DFT results

## MgO(100) (clean surface), etch step CHF3(g) → CHF2 (on 1 Mg and 1 O) + F (on 1 Mg) (CHF3 breaking its C-F bond), in-plane cell area of 1.41 nm²
r²SCAN+rVV10 results
remark: charges from the smooth valence density
Bader charge of the reacting Mg atom at the transition state: 1.69 e
Bader charge of the reacting O atom at the transition state: -1.38 e
Bader charge of the reacting C atom at the transition state: 1.54 e
Bader charge of the reacting F atom at the transition state: -0.68 e